Calculated properties

HISS run on SrSi4O9 [C2] finished: theoretical smallest direct gap = 7.597 eV, shear modulus (Hill average) = 88.98 GPa, Young's modulus (Hill average) = 226.0 GPa, Poisson's ratio (Hill average) = 0.270, longitudinal speed of sound in a polycrystal = 8.648 km/s, transverse speed of sound in a polycrystal = 4.854 km/s
SOGGA run on Ru5HfSi4 [#123] finished: volume = 13.0 Å³/atom
hybrid DFT (HSE06) run on Ga4Al3NAs6 [R3m] finished: formation energy = -0.43 eV/atom
DFT (r2SCAN) run on PdCo2Mn [#156] finished: magnetic moment = 1.99 μB/atom
r²SCAN+rVV10 run on CuCo3MoTa [#160] finished: volume = 12.7 Å³/atom
hybrid DFT (HSE06) run on V2TaN3 [#155] finished: volume = 9.2 Å³/atom
hybrid DFT (HSE06) run on NbScCaBaO6 [#146] finished: volume = 13.2 Å³/atom
optPBE-vdW run on Al2Ni3ZnHf2 [#156] (remark: doubtful: it includes the strain energy of another functional's geometry) finished: formation energy = -0.55 eV/atom
hybrid DFT (HSE06) run on BiAgCuF8 [#8], uniaxial strain ∥ [100]: -2.25% (remark: doubtful: the k-points may have missed a band edge, or a crossing of bands) finished: theoretical band gap = 1.58 eV
DFT (r2SCAN) run on Ni2Pd3Fe [#65] finished: volume = 13.1 Å³/atom
DFT (PBEsol) run on CuCoTi4 [#123] finished: density of states within about 0.2 eV of the Fermi level = 0.652 states/eV per atom, spin polarisation near the Fermi level = -0.68 %, largest spin moment on one atom = 0.350 μB
DFT (r2SCAN) run on ZnSc6S2 [#189] finished: volume = 19.1 Å³/atom